According to RPBE on r2SCAN geometries, Rh_{i} in cubic ZrN in Fm-3m (remark: not checked against measurements; it pushes an atom of N off its site) has a heat of solution of Rh from bulk rhodium of 7.50 eV.

At the r2SCAN level, W_{Ta} in tetragonal Ta4N3 in I4/mmm (NaCl-type lattice with ordered vacancies, most favourable of the nonequivalent sites) (remark: not checked against measurements; the ideal crystal is unstable in this method) shows a heat of solution of tungsten (references: bulk W and bulk Ta) of 1.50 eV.

According to PBEsol on r2SCAN geometries, Rh on C's site in V2AlC in P63/mmc (remark: not checked against measurements) has a solution energy of Rh relative to bulk Rh and diamond of 5.30 eV.

At the RPBE on r2SCAN geometries level, Re_{i} in cubic RuSi in Pm-3m (remark: not checked against measurements; it pushes an atom of Ru off its site) shows a heat of solution of Re from bulk rhenium of 7.17 eV.

At the optB86b-vdW on r2SCAN geometries level, Sn_{C} in hexagonal Ti2AlC in P63/mmc (remark: not checked against measurements) shows a solution energy of Sn relative to bulk Sn and diamond of 7.06 eV.

According to r2SCAN, Pt_{V} in trigonal V2N in P-31m (element-rich limits at μi = μi(pure element) or where a vacancy formation energy reaches zero, other compounds neglected) (remark: not checked against measurements) has a solution energy of Pt under V-rich conditions, relative to bulk Pt of 3.21 eV and a solution energy of Pt under N-rich conditions, relative to bulk Pt of 1.57 eV.

At the PBEsol on r2SCAN geometries level, Y_{Ti} in hexagonal Ti5Si3 in P63/mcm (most stable of the symmetry-inequivalent sites, chemical-potential limits from the pure elements or the onset of spontaneous vacancies, other compounds neglected) (remark: not checked against measurements) shows a solution energy of Y under Ti-rich conditions, relative to bulk Y of 0.84 eV and a solution energy of Y under Si-rich conditions, relative to bulk Y of -0.50 eV.

According to r2SCAN+rVV10, one N2 molecule in non-crystalline Na2Si2O5 (at the minimum-energy site of one simulation cell, centre 1.07 Å from the closest atom of the guest-free glass, closest contact N···Na = 2.51 Å) (remark: not checked against measurements; a learned potential made the glass; bonds of the glass change) has an energy of solution from the gas phase (negative if energetically favourable) of 0.17 eV and a zero-point vibrational energy (ZPVE) correction to the solution energy of 0.05 eV.

At the r2SCAN level, Y_{Ni} in cubic NiAl in Pm-3m (element-rich limits at μi = μi(pure element) or where a vacancy formation energy reaches zero, other compounds neglected) (remark: not checked against measurements; may not be converged with the cell's size) shows a solution energy of Y under Ni-rich conditions, relative to bulk Y of 4.05 eV and a solution energy of Y under Al-rich conditions, relative to bulk Y of 2.99 eV.

At the HSE06 on r2SCAN geometries level, an extra Ta atom in amorphous SiO2 (charge 0, mean over cells' lowest sites) (remark: not checked against measurements; a learned potential made the glass) shows a solution energy relative to a free Ta atom of -3.91 eV.

At the optB86b-vdW on r2SCAN geometries level, Mo_{Sc} in cubic ScAl in Pm-3m (element-rich limits at μi = μi(pure element) or where a vacancy formation energy reaches zero, other compounds neglected) (remark: not checked against measurements) shows a solution energy of Mo under Sc-rich conditions, relative to bulk Mo of 1.76 eV and a solution energy of Mo under Al-rich conditions, relative to bulk Mo of 0.81 eV.

According to optB86b-vdW on r2SCAN geometries, Ni_{i} in tetragonal Ta in P42/mnm (remark: not checked against measurements) has a heat of solution of Ni from bulk nickel of 1.33 eV.